Mo(CH<sub>2</sub>CHCHCH<sub>2</sub>)(CH<sub>2</sub>CHCCH<sub>2</sub>) adsorbed on Mo(110) already carrying 8.0 O adatoms per square nanometre, 1.12 nm² cell by rev-vdW-DF2 (remark: this method missed its lab check on clean surfaces; the layer rearranges into a higher form than its reference, and a lower one may exist) → formation energy (against Mo(s), CH4(g) and H2(g)) 7.45 eV
indium gallium oxide (amorphous, 1 In per 5 Ga), O atom (bonded to 3 Ga; 2.82 Å from the defect) at an O vacancy (charge 0; the missing O was bonded to 3 Ga; nearest metals Ga at 1.5 Å, Ga at 1.8 Å, Ga at 2.4 Å, Ga at 2.9 Å and In at 3.6 Å) by r2SCAN (remark: not checked against measurements; a learned potential made the glass; with the core hole its sign may differ) → initial-state O 1s binding-energy shift (relative to its element's mean in the defect-free film) -0.07 eV, initial-state O 1s binding-energy shift (relative to the same atom without the defect) -0.02 eV
diffusion of subsurface N toward the Al/Ir-terminated IrAl(110) surface, the most weakly bound atom of an adsorbed layer of 5.9 N atoms/nm² (3 per cell), with the others left on the surface, from its most stable site 2.15 to 4.3 Å deep to that up to 2.15 Å deep by RPBE on rescaled rev-vdW-DF2 geometries (remark: not checked against measurements; the layer reconstructs the surface, and other reconstructions may be lower; a whole plane shifted sideways, so it may depend on the slab's size) → overall barrier (without zero-point energy) 0.89 eV
NiCp2 adsorbed on Ni/Si-terminated NiSi(111) precovered with 2.6 N(CH3)2 per nm², 1.54 nm² cell by optB88-vdW//rev-vdW-DF2 (remark: the same calculation in rev-vdW-DF2 missed its lab check on clean surfaces) → adsorption energy (negative if bound) -1.26 eV, change in adsorption energy from the clean surface (positive if weaker) 0.65 eV
hexagonal La<sub>2</sub>O<sub>3</sub>, Ni at the La position, charge -2, spin 1/2, about C1 symmetry, nucleus: Ni with 3 O at 1.94 to 2.10 Å and 2 La at 3.00 to 3.02 Å, part of the defect and with the most spin by HSE06 → net spin on the atom (in its Voronoi cell) 0.967 electrons, net s spin on the atom (in its PAW sphere) 0.008 electrons, net p spin on the atom (in its PAW sphere) 0.007 electrons, net d spin on the atom (in its PAW sphere) 0.944 electrons
InGaZnO<sub>4</sub> in a low-density amorphous state at 5.24 g/cm³, metal atom (of those within 4 Å) whose 1s level changes most at an O vacancy (charge +2) by LAK ΔSCF on r2SCAN geometries (remark: not checked against measurements; a learned potential made the glass; some sites include a lasting rearrangement of the glass) → scatter (1σ) of the core-level Ga 2p binding-energy shift (over 8 sites where that is Ga) 0.71 eV
reaction SiH3CH3* → SiH2CH3* + H* on Si-terminated IrSi(011) (axes b < a < c) precovered with 4.4 PF3 per nm², 1.57 nm² cell by harmonic transition-state theory on rev-vdW-DF2 (remark: this method missed its lab check on clean surfaces' barriers; any barrier to entering the layer is left out) → log10 of the reaction probability per collision from the gas (300 °C, if the layer doesn't block it) -3.8
β-Si<sub>3</sub>N<sub>4</sub>, pair made of the N vacancy and Hf at the Si position, charge -3, on the N site with 3 Si at 1.73 to 1.74 Å, atom: N with 2 Si at 1.65 to 1.67 Å and 1 Hf at 2.05 Å, 2.1 Å from the defect by r2SCAN ΔSCF (remark: such values missed their lab check) → core-level N 1s binding-energy shift (relative to the same site in the perfect crystal) -2.83 eV, core-level N 1s binding-energy shift (relative to the mean over N's sites in the perfect crystal) -3.13 eV, initial-state part of the N 1s shift (relative to the same site in the perfect crystal) -2.47 eV, final-state (screening) part of the N 1s shift (relative to the same site in the perfect crystal) -0.36 eV
the aqueous cleavage of the Si-C bond of SiF3-C≡CH (a cluster model of a low-k film, as made or after a plasma) by acid hydrolysis with H3O⁺, 3 further explicit waters, etchant at 1 mol/L, associative path by r2SCAN-D4/SMD//B3LYP-D4 (remark: this method missed its lab check; probably too high, as the hydronium must stay beside the bond) → Gibbs energy barrier at 25 °C (largest rise from the reactants or any minimum reached first) 104.6 kJ/mol, log10 of the Eyring rate per bond in s⁻¹ (25 °C, 1 mol/L of etchant) -5.5
the reaction W(C6H6)* → W(cyclo[CCHCHCHCHCH])* + H* on W(110) by optB88-vdW//rev-vdW-DF2 (remark: this method puts whole depositions too far uphill; an adsorbate's ring lies on the surface, and has nearly left its metal) → reaction energy (each species adsorbed separately) -0.53 eV
HfSiO4 (space group I41/amd), F on O's site next to N on O's site, charge -1, spin 1/2, about Cs symmetry, nucleus: Si with 1 N at 1.63 Å, 2 O at 1.65 Å and 1 Si at 2.64 Å, with the most spin by HSE06 (remark: this charge is never the stable one; the isotropic part lacks core polarization) → isotropic ²⁹Si hyperfine coupling a -526 MHz, axial ²⁹Si hyperfine coupling b (A∥ = a + 2b) -46.7 MHz
alpha-Al<sub>2</sub>O<sub>3</sub> (space group No. 167), pair made of Mg at the Al position and Ca at the Al position, charge -1, spin 1/2, about C1 symmetry, nucleus: Al with 6 O at 1.85 to 1.98 Å, 1.85 Å from the atom with the most spin by PBEsol on HSE06 geometries → quadrupole coupling eQVzz/h of ²⁷Al -2.07 MHz, net spin on the atom (in its Voronoi cell) -0.001 electrons
AlSb (space group No. 216), interstitial H atom, charge +1 by PBEsol (remark: rough, as an atom is too loosely held to be harmonic) → stretching force constant between H and Al (the nearest Al) 2.6 eV/Å², stretching force constant between H and Sb (the nearest Sb) 7.3 eV/Å², stretching force constant between H and Sb (the 2nd to 3rd nearest Sb) 0.4 eV/Å², stretching force constant between H and Sb (the 4th nearest Sb) 0.3 eV/Å², stretching force constant between H and Al (the 2nd nearest Al) 0.1 eV/Å², stretching force constant between H and Al (the 3rd to 4th nearest Al) 0.2 eV/Å²
a single W adatom on one layer of pseudomorphic Mo on Ta(110) by transition-state theory on PBEsol with r2SCAN+rVV10's prefactor (remark: not checked against measurements; the added element's arrangement is assumed) → rate per path of hopping in the easiest direction (25 °C) 0.048 s⁻¹, rate per path of hopping in the easiest direction (100 °C) 22 s⁻¹, rate per path of hopping in the easiest direction (250 °C) 24000 s⁻¹, rate per path of hopping in the easiest direction (400 °C) 1.1e+06 s⁻¹
amorphous Ga-Zn oxide (Ga:Zn = 1:5), 60 Zn atoms, defect-free, quenched sample 3 by r2SCAN (remark: such values missed their lab check; a learned potential made the glass) → mean size of the quadrupole coupling C_Q of ⁶⁷Zn (over all) 21.8 MHz, mean size of the quadrupole coupling C_Q of ⁶⁷Zn (over the 47 bonded to 4 O) 21.9 MHz, mean size of the quadrupole coupling C_Q of ⁶⁷Zn (over the 11 bonded to 5 O) 16.3 MHz
interstitial O at the coincidence interface of tetragonal MoSi2(110) with β-Si3N4(0001), one solute atom per 0.53 nm², matched at 3:1 surface cells, rotated by 29.9°, Si3N4 strained by 3.1% and 2.8% by PBEsol (remark: the same calculation in r2SCAN missed its lab check; an idealized interface, with no sites tried inside the Si3N4; the fracture surfaces are metastable; holds only for this coverage, as the guest rebuilds the face; includes a transfer of charge that parted faces wouldn't have) → Rice-Wang change in the work of separation per solute atom (negative if embrittling) (solute on the Si3N4 fracture surface) 1.24 eV
cubic Y<sub>2</sub>O<sub>3</sub>, pair made of a native O interstitial and Ge at the Y position, charge +1, on the Y site with 6 O at 2.25 to 2.33 Å, atom: O with 1 O at 1.48 Å, 1 Ge at 1.92 Å and 2 Y at 2.48 to 2.69 Å, part of the defect by r2SCAN → Bader charge of O (ground state) -0.72 e, change in the Bader charge of O (from the perfect crystal) 0.75 e
aqueous conversion of [RuO2(C4H4O6)(H2O)] (trigonal bipyramidal, triplet, ligand bound by 1 alcohol O and 1 carboxyl O, protonated at alcohol O and carboxyl O) to [RuO2(C4H4O6)(H2O)2] (octahedral, triplet, ligand bound by 1 alcohol O and 1 carboxyl O, protonated at alcohol O and carboxyl O), balanced by liquid water; ligand, in any protonation state: L-tartrate by PBE0-D3(BJ)/SMD//B3LYP-D4 with no outer waters (remark: not checked against measurements) → standard Gibbs energy change at 25 °C 21.9 kJ/mol
SiO<sub>2</sub>/Al<sub>0.25</sub>Ga<sub>0.75</sub>N system (polar Al<sub>0.25</sub>Ga<sub>0.75</sub>N orientations), N atom (bonded to 1 Al at 1.87 Å and 3 Ga at 1.92 to 1.95 Å; 3.1 Å from the defect's centre; 3.9 Å into the Al0.25Ga0.75N from the interface at the metal face (0001) of Al0.25Ga0.75N) at a Ga dangling bond (backed by three N) with Si in place of the Ga (charge +1; spin moment 1 μB; 0.8 Å into the Al0.25Ga0.75N from the interface at the metal face (0001) of Al0.25Ga0.75N) in a stack by PBEsol ΔSCF on HSE06 geometries (remark: atoms' shifts narrowly missed their lab check; one small model of the interface; the mean of any spin-split line) → core-level N 1s binding-energy shift (relative to the same atom without the defect) 0.46 eV
fluorine substituting for oxygen in amorphous indium gallium zinc oxide (In:Ga:Zn = 2:1:1), at an O site originally bonded to Ga at 1.83 Å, Ga at 1.88 Å, In at 2.12 Å by DD-PBE0 (remark: a learned potential made the glass; not checked against measurements; one site in one model) → Fermi level, counted upwards from the conduction band minimum, at which the ion takes two electrons and parts into a neutral O vacancy and a distant ion (charge +1) 0.27 eV
protonolysis reaction Ga(CH<sub>3</sub>)<sub>2</sub>(NH<sub>2</sub>)(g) + NH<sub>3</sub>(g) → Ga(CH<sub>3</sub>)(NH<sub>2</sub>)<sub>2</sub>(g) + CH<sub>4</sub>(g) by ωB97X-D3(BJ) → reaction entropy at 298 K and 1 bar -1.3 J/(mol K), zero-point contribution to the reaction enthalpy -1.5 kJ/mol
Hg-doped InSb (F-43m, 4.5×10²⁰ cm⁻³, 3.12% of In sites substituted), periodic array of neutral dopants, at the undoped r2SCAN+rVV10 lattice, no spin-orbit coupling by HSE06 on r2SCAN geometries (remark: this method missed its lab check) → computed change in the band gap on doping (between the host-like band edges) -0.064 eV
the reaction 2 Ni(EtCp)2(g) + 3 Al(C2H5)3(g) → Ni2Al3(s) + 4 cyclo[C(CHCH3)CHCHCHCH](g) + 9 C2H4(g) + 13/2 H2(g) by ωB97M(2) with measured sublimation enthalpies and rev-vdW-DF2's formation energy of the solid (remark: the same calculation in ωB97M-V missed its lab check) → reaction enthalpy at 298 K 9.40 eV
amorphous indium gallium zinc oxide with an atomic ratio of In:Ga:Zn = 1:4:1, Ga atom (bonded to 4 O; 3.37 Å from the defect) at an O vacancy (charge +2; the missing O was bonded to 3 Ga; nearest metals Ga at 2.4 Å, Ga at 2.8 Å, Ga at 2.9 Å, Ga at 3.2 Å and Ga at 3.3 Å) by r2SCAN (remark: such values missed their lab check; a learned potential made the glass; includes a lasting rearrangement of the glass) → quadrupole coupling C_Q of ⁷¹Ga 21.7 MHz, field-gradient asymmetry η 0.21
α-cristobalite SiO<sub>2</sub>(101) surface with 4.9 single silanol groups per nm², Si atom (in Cl2HO3Si; bonded to O and 2 Cl, and to O of the surface) of the adsorbed product of the step O-SiHCl2* + O3 → O-SiCl2(OOOH)* (earlier: SiHCl3 binds at O-H and loses Cl as HCl), coverage 0.61 per nm² by r2SCAN ΔSCF on r2SCAN+rVV10 geometries (remark: not checked against measurements; the product may have lower forms) → core-level Si 2p3/2 binding-energy shift (relative to Si bonded to H and 3 Cl in gaseous SiHCl3) -0.40 eV, initial-state part of the Si 2p3/2 shift (relative to Si bonded to H and 3 Cl in gaseous SiHCl3) 0.15 eV, final-state (screening) part of the Si 2p3/2 shift (relative to Si bonded to H and 3 Cl in gaseous SiHCl3) -0.55 eV
GeF<sub>3</sub>-NHGe(OH)<sub>3</sub> + OH⁻ reaction in water (Ge–N cleavage, cluster model of an oxidized Ge nitride surface), 3 further explicit waters, etchant at 1 mol/L, associative path by ωB97M-V/SMD//B3LYP-D4 (remark: this method missed its lab check; in ωB97M-V/SMD it lies below a neighboring minimum, so is no barrier from that side) → Gibbs energy of the second transition state relative to the separated reactants (2 H transfers, 25 °C) -41.6 kJ/mol, Gibbs energy of the third transition state relative to the separated reactants (Ge-O forms, 25 °C) -88.0 kJ/mol
ordered AlSb<sub>0.5</sub>As<sub>0.5</sub> (space group No. 115), P at the Al position, an ordered alloy by r2SCAN+rVV10 with HSE06 band edges → zero phonon line (hole capture at charge 0) 0.71 eV, relaxation energy (hole capture at charge 0) 0.16 eV, mean phonon energy (hole capture at charge 0) 29 meV, lower bound on the Huang Rhys factor (hole capture at charge 0) 5.4, classical barrier to nonradiative capture (hole capture at charge 0) 0.49 eV, emission width at 300 K (hole capture at charge 0) 0.22 eV
first transition state in the aqueous cleavage of the Si-O bond of Si(NH2)3-OSiH3 (a cluster model of silicon oxynitride) by HF with H3PO4, 3 further explicit waters, etchant at 1 mol/L, its parts already together, associative path; at this point: Si-F forms and H transfer by B3LYP-D4/C-PCM → Si-O distance (bond to the leaving group) 1.642 Å, magnitude of the imaginary frequency 129 cm-1, Si-F distance (forming bond) 2.454 Å, angle between the forming bond and the bond to the leaving group 175 degrees
HfZrO4 (space group Pc), W on Hf's site next to interstitial H, polar orthorhombic phase, Hf and Zr in alternate (001) planes, charge 0, spin 1/2, about C1 symmetry, nucleus: Hf with 7 O at 2.04 to 2.28 Å, 3.82 Å from the atom with the most spin by r2SCAN on HSE06 geometries → net spin on the atom (in its Voronoi cell) 0.004 electrons
amorphous In-Zn oxide (In:Zn = 1:2), O atom (bonded to 2 In and 2 Zn; 2.71 Å from the defect) at an O vacancy holding one H (charge -1; as H on metal; the missing O was bonded to 5 Zn; nearest metals Zn at 1.8 Å, Zn at 1.9 Å, Zn at 2.1 Å, Zn at 2.2 Å and Zn at 2.3 Å) by r2SCAN (remark: such values missed their lab check; a learned potential made the glass; it may ionize in a larger cell; metals trap two of the electrons, and in HSE06 such forms are almost never as stable as charge +1) → quadrupole coupling C_Q of ¹⁷O 3.46 MHz, field-gradient asymmetry η 0.40
the aqueous cleavage of the Si-H bond of SiH3-H by NH2O⁻, 3 further explicit waters, etchant at 1 mol/L, associative path by LC-ωPBE-D3(BJ)/SMD//B3LYP-D4 (remark: this method missed its lab check; the change with temperature is unreliable) → log10 of the Eyring rate per bond in s⁻¹ (80 °C, 1 mol/L of etchant) 1.1
W(CH<sub>3</sub>)<sub>6</sub>(g) + 2 SiH<sub>3</sub>N(CH<sub>3</sub>)<sub>2</sub>(g) → WSi<sub>2</sub>(s) + 2 CH<sub>3</sub>NCH<sub>2</sub>(g) + 4 H<sub>2</sub>(g) + 6 CH<sub>3</sub>(g) by CCSD(T) with measured sublimation enthalpies and rev-vdW-DF2's formation energy of the solid → reaction enthalpy at 298 K 7.46 eV